Computed values

brannerite-type ThTi2O6
functional: r²SCAN
ρ: 6.07 g/cc
cohesive energy: 7.21 eV atom⁻¹
expt.: density = 6.08 g/cm³ (β, brannerite, single crystal, from lattice constants, X-ray)

Gd2HgO4 (space group P-3m1)
functional: r²SCAN
ρ: 8.31 g/cc
decomposition energy ΔEd (compound minus competing phases): -38 meV atom⁻¹
cohesive energy: 5.65 eV atom⁻¹